First-principles data

orthorhombic NiRhCuAl intermetallic [Pmm2, #25] by PBEsol => average distance from Rh to its 12 nearest neighbors 2.597 Å